Computed values

Q: What does r2SCAN give for Ta-site Re in amorphous Ru50Ta50 (mean over sites) (remark: this method missed its lab check; a learned potential made the glass; only 1 site gave a value; sites were chosen for an easy hop of the host's atom)?
A: The relative activation energy for vacancy hopping vs Ta (barrier difference less binding) is 0.16 eV.

Q: What does rev-vdW-DF2 give for the reaction Al(C2H5)(Cp)* → Al(C2H5)* + (Cp)* on Al-terminated Al3Ta(110) (remark: this method missed its lab check; the saddle has no imaginary mode on a rigid slab)?
A: The forward barrier E_a,fwd, referenced to the adsorbed reactant is 0.26 eV.

Q: What does B2GP-PLYP-D3(BJ)//ωB97X-D3(BJ) give for the gas-phase dissociative electron attachment e⁻ + AlMe(OMe)2 → AlMe(OMe) + OCH3⁻ (remark: not checked against measurements)?
A: The 0 K thermochemical limit for the reaction is 3.43 eV.

Task: estimate the PBEsol result for polar orthorhombic (Pca21) Hf0.5Zr0.5O2 with La on 6.25% of the cation sites and F on 3.12% of the anion sites (stress-free, one quasi-random Hf15Zr15La2O62F2 cell, single domain, axis 1 the long one and 3 along the polarization as counted from fluorite) (remark: not checked against measurements).
Answer: C44 80 GPa, C55 76 GPa and C66 112 GPa

Q: What does r2SCAN on HSE06 geometries give for a defect pair of oxygen incorporated on the nitrogen sublattice and magnesium incorporated on the silicon sublattice in beta-silicon nitride (space group P63/m, #176) (charge 0, spin 1/2, on the N site with 3 Si at a mean 1.74 Å, about C1 symmetry, nucleus: Mg with 3 N at 1.91 to 2.00 Å and 1 O at 1.96 Å, part of the defect, 2.0 Å from the atom with the most spin) (remark: the isotropic part lacks core polarization)?
A: The isotropic hyperfine constant a(²⁵Mg) is 2.94 MHz and the ²⁵Mg axial hyperfine parameter b (A∥ = a + 2b) is -0.15 MHz.

Q: What does ωB97X-D3(BJ) give for the reactant complex of the gas-phase reaction Ru(cyclo[CHCHCHCHN])(EtCp) + Si(OH)4 → Ru(cyclo[CHCHCHCHN])(OSi(OH)3) + EtCpH (singlet; second reactant: a molecular model of a silanol, in a model with no Si-H; surface modeled: silica; EtCpH: 1-ethylcyclopentadiene)?
A: The ΔS(298 K, 1 bar) relative to separated reactants is -180.9 J/(mol K) and the sum of Hirshfeld atomic charges Σq over the fragment from reactant 1 is 0.17 e.

Q: What does r2SCAN+rVV10 on rev-vdW-DF2 geometries give for an ordered monolayer of the silanetriol C12H28O3Si (O-H* + R-Si(OH)3 → O-Si(OH)2R* + H2O, R = dodecyl) on 4H-SiC(0001), with one OH on each top Si atom (3.49 molecules per nm², 2 per cell) (remark: this kind of calculation missed its lab check; on the hexagonally stacked one of this polytype's two terraces; such changes were mostly too negative; the silanes aren't cross-linked)?
A: The vacuum level shift ΔE_vac on coating, excluding band bending is 1.02 eV.

Task: estimate the r2SCAN+rVV10 result for the removal of one surface atom as CuCl(g) on Cl-adsorbed Cu(111) (θ = 4.6 Cl/nm², initially adsorbate-free surface) (0.66 nm² cell) (remark: not checked against measurements; an upper bound).
Answer: removal energy of the most easily removed site found, with surface species providing any ligands 4.59 eV

Task: estimate the PBEsol result for Li on Mo's site in α-MoSi2 (space group I4/mmm) (remark: not checked against measurements).
Answer: lowest principal elastic dipole moment (positive sign: defect expands the lattice) 1.3 eV, second-largest principal component of the elastic dipole tensor (positive if the defect expands the lattice) 1.3 eV and largest eigenvalue of the defect force-dipole tensor (positive when the defect expands the lattice) 1.5 eV

Q: What does harmonic transition-state theory on rev-vdW-DF2 give for the surface reaction AlI(ads) + H(ads) → Al(ads) + HI(ads) on Al/Ir-terminated IrAl(110) (remark: this method missed its lab check on barriers; probably too high; only an estimate, as no saddle converged)?
A: The log10(k_f/s⁻¹) at 200 °C, per site at unit coverages is -12.7, the log10(k_f/s⁻¹) at 300 °C, per site at unit coverages is -8.1, the log10(k_f/s⁻¹) at 400 °C, per site at unit coverages is -4.8 and the lg(k_rev/s⁻¹) at 300 °C, site-normalised, unit coverages is 9.6.

Q: What does r2SCAN-D4//ωB97X-D3(BJ) give for the gas-phase dissociative ionization e⁻ + OsO2F2 → OsO2F + F⁺ + 2 e⁻ (remark: not checked against measurements)?
A: The 0 K thermochemical limit for the reaction is 21.09 eV.

Q: What does r2SCAN+rVV10 give for Ni on Al's site in In3AlAs4 (space group P-43m) (an ordered alloy)?
A: The nearest-neighbour distance d_NN of Ni (neighbour: As), charge 0 is 2.35 Å, the distance of the Ni atom from the lattice site, charge 0 is 0.01 Å, the nearest-neighbour distance d_NN of Ni (neighbour: As), charge -1 is 2.34 Å and the distance of the Ni atom from the lattice site, charge -1 is 0.14 Å.

Q: What does r2SCAN give for argon incorporated on the scandium sublattice in Al3Sc (scandium trialuminide) (space group Pm-3m, #221)?
A: The relaxation volume V_rel calculated with a supercell of 216 lattice sites is 12.2 Å^3, the minimum interatomic distance between the defect atom and Al is 2.92 Å and the QTAIM charge of the Ar defect atom is -0.35 e.

Task: estimate the HISS result for an N dangling bond (backed by two Si and one Al) near the interface of Si3N4 on the polar faces of Al0.25Ga0.75N (1.2 Å into the amorphous Si3N4 from interface 1, the metal face, (0001), of Al0.25Ga0.75N against Si3N4, total charge 0, reaction: N-H + H′2 → N-H′ + HH′) (remark: one path at one site in one model; an end point may not be fully relaxed; more than one step, with one saddle converged; the path dips below its end; not checked against measurements).
Answer: energy of the transition state relative to the final state 1.31 eV

Q: What does ωB97X-D3(BJ) give for gaseous Sn(NCO)4 (name: tetrakis(isocyanato)tin)?
A: The Hirshfeld charge of the tin atom is 0.89 e and the Hirshfeld charge on each isocyanato ligand is -0.22 e.

Task: estimate the LAK on r2SCAN geometries result for an O atom (bonded to 2 Ga and 1 Zn at 1.89 to 2.02 Å) in amorphous InGaZnO4 cooled from the melt at 270 K/ps (defect-free, quenched sample 8) (remark: such values missed their lab check; a learned potential made the glass).
Answer: ¹⁷O quadrupole coupling constant (C_Q) 4.50 MHz

Q: What does PBEsol ΔSCF on r2SCAN+rVV10 geometries give for an O atom (bonded to S, and to Al of the surface) of intact adsorbed SO2 on bare RuAl(110) (coverage 1.00 per nm²) (remark: its lab check passed, but had no case like this)?
A: The O 1s binding energy (referenced to the Fermi level, calibrated to one measured line) is 530.35 eV.

Task: estimate the ωB97X-D3(BJ) result for AlF3 + Al(C2H5)3 → Al(C2H5)F2 + Al(C2H5)2F (gas-phase ligand exchange).
Answer: ΔS_rxn at 298 K and 1 bar 25.4 J/(mol K) and reaction zero-point energy change ΔE_ZPE 1.8 kJ mol⁻¹

Task: estimate the ωB97M-V//ωB97X-D3(BJ) result for gaseous InBr2(NCMe) (name: (acetonitrile)dibromoindium) (remark: not checked against measurements).
Answer: first adiabatic ionization energy 6.49 eV

Q: What does LDA + Landauer transport give for the bcc-Mo(110)/O/fcc-Cu(111) heterostructure with oxygen at an areal density of 45.2 atoms/nm² (listed from the bottom up, matched at 11:14 surface cells, strained by up to 1.7%, each crystal's close-packed rows turned from the last one's by 4°) (remark: the same calculation in r2SCAN missed its lab check on sharp joins of pure metals; an idealized interface; its magnetic state is unsure; a lower structure may exist)?
A: The spin-up specific resistance is 20.7 fΩ m² and the AR_↓ is 22.4 fΩ m².

Q: What does r2SCAN on r2SCAN+rVV10 geometries give for the adsorbed product of the step O-H* + HfCl4 → O-HfCl3* + HCl on Si(111) slab with every first-layer Si terminated by a single OH (coverage 0.87 per nm²) (remark: an idealized termination; the product may have lower forms)?
A: The vacuum level (VL) shift due to the adsorbate, referenced to the adsorbate-free surface is 1.41 eV.

Q: What does ωB97M-V/SMD//B3LYP-D4 with 12 explicit outer waters give for the proton-assisted ligand exchange of aqueous [SnCl(OH)3(H2O)2] with Cl⁻ ([SnCl(OH)3(H2O)2] + Cl⁻ + H⁺ ⇌ [SnCl2(OH)2(H2O)2] + H2O) (remark: not checked against measurements, and ωB97M-V/SMD's mean absolute error on binding constants is 1.8 log units)?
A: The log K_eq at 25 °C is 0.6 and the standard Gibbs energy of reaction (Δ_rG°) at 25 °C is -3.1 kJ mol⁻¹.

Q: What does r2SCAN-D4//ωB97X-D3(BJ) give for the ReCl3⁺ + O + 2e⁻ channel in electron ionization of gaseous ReOCl3 (remark: not checked against measurements)?
A: The 0 K thermochemical limit for the reaction is 14.66 eV.

Task: estimate the HSE06+D3(BJ)//r2SCAN+rVV10 result for a cluster of 6 Ru atoms on the bare (010) surface of α-MoO3 (lowest form found, unreacted with the surface) (remark: the same calculation in r2SCAN+rVV10 missed its lab check; the program warned about an electronic state).
Answer: average adatom–adatom binding energy per atom of the cluster, isolated-adatom reference (positive = attractive) 0.50 eV, average binding energy per atom of the supported cluster, free-atom reference (positive = bound) 3.71 eV and energy to split into supported clusters of 4 and 2 atoms 0.25 eV